First-principles data

According to GGA-PBEsol, the band of the C-H stretch of CH3 bonded to N (the lower in wavenumber of 2 such; 2 modes per cell) at the reacting site before the step NMe2* → MeN=CH2* + H* (earlier: NMe2 is adsorbed alone) on adsorbate-free Ru(0001) (1.0 nm² supercell) has a mean length of the bonds involved in the stretch of 1.130 Å.
According to HSE06 ΔSCF, an O atom (bonded to 1 Si at 1.65 Å, 1 Hf at 2.08 Å and 1 Zr at 2.31 Å; 3.2 Å from the defect's centre; 0.9 Å into the orthorhombic Hf0.5Zr0.5O2 from the interface) at an O vacancy (charge +2; 1.9 Å into the amorphous SiO2 from the interface) in a stack of layer of (100)-oriented o-Hf₀.₅Zr₀.₅O₂ with an amorphous SiO₂ underlayer (remark: atoms' shifts narrowly missed their lab check; one small model of the interface; the alloy is an ordered stand-in; includes a wider rearrangement of the stack; atoms move off their sites; the defect has rebonded away from its first site) has a change in the same atom's O 1s binding energy on introducing the defect of 1.43 eV.
At the r2SCAN with HSE06 band edges level, gold at an interstitial site (Auᵢ) in MgAl₂O₄ spinel (Fd3̄m) (chemical potentials referenced to the elemental phases) (remark: a lower state may be missing; not checked against measurements) shows a defect formation energy at mid-gap of 7.62 eV and a most stable charge state with the Fermi level at midgap of 1 e.
According to PBEsol on r2SCAN geometries, zirconium at the molybdenum position (ZrMo) in Mo₃Al (Pm3̄n) (remark: not checked against measurements) has a Zr impurity formation energy, referenced to bulk Zr and bulk Mo of 0.22 eV.
At the rev-vdW-DF2 level, the sublimation Zr2(C6H15NSi)2(NMe2)4(s) → Zr2(C6H15NSi)2(NMe2)4(g) (C6H15NSi has SMILES CC[Si]([N-2])(CC)CC) (molecular crystal, space group P21/c, Z = 2 in the primitive cell, hypothetical structure based on the Ti analogue) (remark: this method missed its lab check on differences between like compounds) shows a zero-point contribution to ΔH_sub of -1.2 kJ/mol.
According to r2SCAN+rVV10, the reaction O-Hf(C5H5)(NMe2)2* + H2O → O-Hf(C5H5)(NMe2)(OH)* + HNMe2 (co-reactant's ligand exchange; following O-H* + HfCp(NMe2)3 → O-Hf(C5H5)(NMe2)2* + HNMe2; the grafted Hf is bonded to two O of the surface) on amorphous InGaZnO4 with 6.9 OH per nm² (1.16 nm² cell) (remark: one patch of a glass that a learned potential made; the saddle may be that of another motion) has a zero-point correction to E_a from the adsorbed state of -0.08 eV and a difference in zero-point energy between the transition state and the separated reactants of 0.04 eV.
According to harmonic transition-state theory on rev-vdW-DF2, TiF₄* + SiI₃* → TiF₃* + SiFI₃* on Si/Ti-terminated C54-phase TiSi₂(131), indexed in the a < b < c setting (remark: this method missed its lab check on barriers; only an estimate, as no saddle converged) has a log10(k_f/s⁻¹) at 200 °C, per site at unit coverages of -3.9, a log10(k_f/s⁻¹) at 300 °C, per site at unit coverages of -1.1 and a log10(k_f/s⁻¹) at 400 °C, per site at unit coverages of 0.9.
According to r2SCAN+rVV10, the reaction O-H* + O-BCl2* → (O)2BCl* + HCl (later ligand exchange; following O-H* + BCl3 → O-BCl2* + HCl; the grafted B is bonded to two O of the surface) on hydroxylated m-HfO₂(001) (7.6 bridging OH nm⁻²) (1.06 nm² surface cell) (remark: not checked against measurements; the initial surface has a lower form) has an E(separated products) − E(initial state) of 1.30 eV and a reaction energy to the separated products, at the best site found of 0.68 eV.
According to r2SCAN+rVV10, a shorted FeCAP made of (001)-oriented Pca21 Hf₀.₅Zr₀.₅O₂ and Mo(110) electrodes (8 cation planes thick, ordered alloy, bcc Mo strained to fit the film, abrupt single-domain model, polarization counted from cubic fluorite, with Mg in place of all the outermost cations and 1 O removed for each outermost cation at its top interface, polarized away from the top interface) (remark: not checked against measurements; the film became distorted at an interface) has a through-thickness electric field in the film (positive along P, negative against it) of -6.3 MV/cm.
According to rev-vdW-DF2, the reaction TiF4* + Al* → TiF3* + AlF* on Al-terminated γ-TiAl(110) precovered with 17.5 Al per nm² (1.37 nm² surface supercell) (remark: this method missed its lab check on clean surfaces' barriers; the clean surface's value is doubtful; the barrier may be too low, as DFT didn't follow the whole path) has a transition-state energy relative to that on the clean surface, both referenced to the gas phase of 1.23 eV.
At the RPBE//r2SCAN+rVV10 level, the reaction Hf* + 4 F* + NMe3(g) → Hf vacancy + HfF4(NMe3)(g) at a top Hf atom (originally bonded to 6 F; already out on the surface, 6.3 Å from its lattice site) on fluorine-terminated m-HfO₂(1̄11) with a F surface density of 18.3 nm⁻² (after surface restructuring, in a cell of 1.31 nm²) (remark: not checked against measurements; the surface has many rebuilt forms, and lower ones may exist; the surface is metastable, as it has a lower form) shows a net reaction energy per atom removed of 0.28 eV.
At the r2SCAN + T-matrix and Boltzmann transport level, Li on C's site in 4H-SiC (P63mc) (4H polytype, quasi-cubic (k) C site, charge +1, Li relaxed off the site, like an interstitial beside a vacancy, no free-carrier scattering, 1e20 defects/cm³, averaged over directions) (remark: this method missed its lab check on dopants that give free carriers; the defect's scattering is probably a little low) shows a lattice contribution to thermal conductivity at room temperature including boundary scattering with L_b = 20 nm of 21.5 W/(m·K), a lattice contribution to thermal conductivity at room temperature including boundary scattering with L_b = 100 nm of 39.7 W/(m·K) and a lattice contribution to thermal conductivity at room temperature including boundary scattering with L_b = 1000 nm of 63.7 W/(m·K).
At the transition-state theory on HSE06-D3(BJ) on r2SCAN+rVV10 geometries level, one O₂ molecule on free-standing graphene with a single-ring six-atom vacancy cluster edged by 6 C-H groups (one H per rim carbon) (remark: not checked against measurements; the gas may also react with the sheet; rough, by a factor of ten or more; no tunnelling) shows a log10 of the crossing frequency in s⁻¹ through a single pore from the gas at 1 bar, 25 °C of -20.3 and a log10 of the crossing frequency in s⁻¹ through a single pore from the gas at 1 bar, 400 °C of -6.3.
At the PBEsol on r2SCAN geometries level, Mg on W's site in amorphous W64B20N16 (mean over sites) (remark: not checked against measurements; a learned potential made the glass; only 2 sites gave a value; sites were chosen for an easy hop of the host's atom) shows an impurity–vacancy binding energy with a neighboring V_W (positive values mean attraction) of 0.55 eV.
According to ωB97X-D3(BJ), the transition state for the gas-phase protolysis reaction W(NH₂)₂F₄ + NH₃ → W(NH₂)₃F₃ + HF (singlet-state reaction) has a distance between the H and F atoms of the bond being made of 1.01 Å and a Mayer bond order between the bond-forming H and F atoms of 0.74.
At the r2SCAN on PBEsol geometries level, F randomly substituted for Co in CoSi₂ (Fm3̄m) (9% of Co sites, equivalent to 2.9 per 100 total lattice sites) (remark: many defects may have changed form on relaxing; not fully relaxed) shows a density of states at the Fermi level of 0.26 states/(eV atom).
According to r²SCAN, tellurium at the phosphorus position neighboring hydrogen at an interstitial site (Te_{P}–Hᵢ) in zincblende GaP (charge 0, atom: Ga with 1 H at 1.62 Å, 3 P at 2.34 Å and 1 Te at 3.03 Å, 1.6 Å from the defect) has a ground-state partial charge on gallium from Bader analysis of 0.84 e and a defect-induced change in the Bader charge on gallium of 0.04 e.
At the r2SCAN on HSE06 geometries level, magnesium at the gallium position neighboring sulfur at the oxygen position (MgGa–SO) in monoclinic Ga₂O₃ (charge 0, spin 1/2, on the O site with 3 Ga at a mean 1.91 Å and the Ga site with 6 O at a mean 2.00 Å, about C1 symmetry, nucleus: Ga with 3 O at 1.81 to 1.83 Å and 1 S at 2.21 Å, 2.21 Å from the atom with the most spin) (remark: this charge is never the stable one; the isotropic part lacks core polarization; in a test radical the isotropic part was over 25% off the all-electron value) shows an A_iso(⁶⁹Ga) of -53.6 MHz and a ⁶⁹Ga anisotropic hyperfine parameter b (A∥ = a + 2b) of -2.22 MHz.
According to LAK ΔSCF on r2SCAN geometries, a Zn atom (with a share of the trapped electrons; neighbours O at 2.06 and 2.08 Å; H at 1.60 Å; nearest metal Zn at 2.61 Å; 1.48 Å from the defect) at an O vacancy with one H 2.5 Å away (charge -1; as H on metal; the missing O was bonded to 1 In and 3 Zn; the metals nearest to the vacant site are Zn at 1.5 Å, Zn at 1.7 Å, In at 2.1 Å, Zn at 2.1 Å and Zn at 3.1 Å) in amorphous oxide of In and Zn in the atomic ratio 1:3 (remark: not checked against measurements; a learned potential made the glass; it may ionize in a larger cell; metals trap two of the electrons, and in HSE06 such forms are almost never as stable as charge +1; without the cell's charged background, about 0.2 eV higher per unit of positive charge) has a Zn 2p core-level binding energy shift relative to the Zn average in the defect-free film of 0.08 eV.
At the transition-state theory on HSE06-D3(BJ)//r2SCAN+rVV10 with a ωB97M-V cluster correction level, the reaction O-SiH3* + MeNH2 → O-SiH2(NHMe)* + H2 (co-reactant's ligand exchange; following O-H* + SiH3(NiPr2) → O-SiH3* + HNiPr2; the grafted Si is bonded to one O of the surface) on α-cristobalite SiO₂(101) slab with 4.9 single Si–OH groups per square nanometer of surface (1.63 nm² surface cell) (remark: r2SCAN+rVV10 missed its lab check on barriers; a higher saddle may lie on the way) shows a log10 reaction rate (s⁻¹ per free site, from the gas, 1 Torr, 100 °C) of -9.0, a log10 reaction rate (s⁻¹ per free site, from the gas, 1 Torr, 200 °C) of -7.2, a log10 reaction rate (s⁻¹ per free site, from the gas, 1 Torr, 300 °C) of -6.1, a log10 reaction rate (s⁻¹ per free site, from the gas, 1 Torr, 400 °C) of -5.3, a log10(k_f/s⁻¹) at 100 °C starting from the adsorbed pre-reaction complex of -8.7 and a log10(k_f/s⁻¹) at 200 °C starting from the adsorbed pre-reaction complex of -4.7.
According to PW6B95-D3(BJ)//ωB97X-D3(BJ), the homogeneous gas-phase protolytic reaction between SiHCl₂F and HF producing SiHClF₂ and HCl has an enthalpy of reaction at 298 K of -52.7 kJ/mol.
According to r2SCAN+rVV10//rev-vdW-DF2, the SiHCl₃* → SiHCl₂* + Cl* step on Ni-terminated δ-Ni₂Si(100), indexed with b < a < c, at an Si precoverage of 13.4 nm⁻² (1.05 nm² surface supercell) (remark: not checked against measurements; the surface itself rearranges) has an energy of reaction with all species adsorbed separately of -1.86 eV.
According to harmonic transition-state theory on RPBE//rev-vdW-DF2, CH₂(ads) → CH(ads) + H(ads) on the Ir(100) surface has a 200 °C forward rate constant, log10(k/s⁻¹) of 10.9, a 300 °C forward rate constant, log10(k/s⁻¹) of 11.3, a 400 °C forward rate constant, log10(k/s⁻¹) of 11.6 and a lg(k_rev/s⁻¹) at 300 °C, site-normalised, unit coverages of 4.0.
According to r²SCAN, B on Al's site next to interstitial N in wurtzite AlN (P63mc) (charge -1, Cs symmetry, atom: the defect's B, with 4 N as neighbours) has an Einstein frequency along the stiffest axis (all other atoms fixed) of 916 cm^-1, an Einstein wavenumber along the intermediate principal axis (all other atoms fixed) of 640 cm^-1 and an Einstein wavenumber along the softest principal axis (all other atoms fixed) of 547 cm^-1.
According to rev-vdW-DF2, cyclo[CCHCHCHCH] adsorbed on Si-terminated MnP-type RhSi(011) (axes b < a < c) precovered with 12.6 Si per nm² (1.58 nm² cell) (remark: the surface itself rearranges; the search may have missed a lower arrangement of the layer) has a minimum adsorbate–surface C–Si distance of 1.87 Å, a maximum C–C bond distance in the adsorbate of 1.50 Å and a maximum C-H bond length within the adsorbate of 1.10 Å.
At the PBEsol on HSE06 geometries level, lithium at the gallium position neighboring oxygen at the nitrogen position (LiGa–ON) in α-GaN (charge +1, spin 1, about C1 symmetry, nucleus: Ga with 4 N at 1.92 to 1.95 Å, 1.95 Å from the atom with the most spin) shows an e²qQ/h for ⁶⁹Ga of 8.78 MHz and a Voronoi atomic spin population ρ of -0.002 electrons.
At the HSE level, Al on Ti's site next to F on O's site in tetragonal SrTiO3 (I4/mcm) (charge +1, spin 1/2, on the O site with 4 Sr and 2 Ti at a mean 2.49 Å, about C1 symmetry, nucleus: O with 2 Ti at 1.93 to 1.99 Å and 2 Sr at 2.65 to 2.66 Å, 2.83 Å from the atom with the most spin) (remark: some of the distortion may be the host's own) shows a smallest-magnitude principal value of the ¹⁷O hyperfine tensor of -0.44 MHz, a principal component of A(¹⁷O) with the second-largest magnitude of -0.45 MHz, a ¹⁷O principal hyperfine coupling constant (largest in magnitude) of -15.7 MHz and a core contribution to the ¹⁷O Fermi contact term of 4.36 MHz.
According to binary-encounter-Bethe (BEB) theory on G0W0 levels//ωB97X-D3(BJ), gaseous BCl2Br (name: bromodichloroborane) (remark: not checked against measurements) has a total electron-impact ionization cross section Q_ion(100 eV) of 11.7 Å², a total electron-impact ionization cross section Q_ion(200 eV) of 8.94 Å², a total electron-impact ionization cross section Q_ion(500 eV) of 5.07 Å² and a total electron-impact ionization cross section Q_ion(1000 eV) of 3.03 Å².
According to r2SCAN-D4/SMD//B3LYP-D4, Si–N bond cleavage in water of the SiON model cluster Si(OSiH₃)(NH₂)₂–NHSiH₃ by OH⁻ accompanied by N(CH₃)₄⁺ (reactants plus 3 explicit H2O, preformed etchant complex conc. 1 M, associative mechanism) (remark: this method missed its lab check; probably overstates the barrier, as another protonated group would leave first; ωB97M-V's Si-N barriers are far below those from measured etch rates) has a ΔG‡ at 25 °C (maximum rise in G from the reactants or any prior on- or off-path minimum) of 61.4 kJ/mol and a log10 k (Eyring, per bond, k in s⁻¹, 25 °C, 1 M preassociated etchant) of 2.0.
At the RPBE on r2SCAN geometries level, interstitial osmium (Osᵢ) diffusion in TiN (Fm3̄m) (remark: not checked against measurements) shows a migration barrier in all three dimensions of 0.90 eV and a transition-state solution energy of Os, highest saddle, vs. elemental bulk Os of 11.16 eV.
According to r²SCAN, lanthanum at the aluminum position (LaAl) in AuAl₂ (Fm3̄m) has a q_Bader(La) of 1.39 e, an atomic magnetic moment of lanthanum of 0 Bohr magnetons, a defect relaxation volume of 26.0 Å^3, a closest La-Au contact of 2.83 Å and a closest La-Al contact of 3.17 Å.
At the harmonic transition-state theory on RPBE//rev-vdW-DF2 level, the HCl* dissociation step to Cl* + H* on CoAl(110), Al/Co termination, 7.7 Cl per nm² precoverage (0.91 nm² surface supercell) (remark: the saddle is mainly another motion than the bond's breaking; the reactant is unbound in this method, so this means little) shows a 200 °C forward rate constant, log10(k/s⁻¹) of 6.0, a 300 °C forward rate constant, log10(k/s⁻¹) of 7.0 and a 400 °C forward rate constant, log10(k/s⁻¹) of 7.8.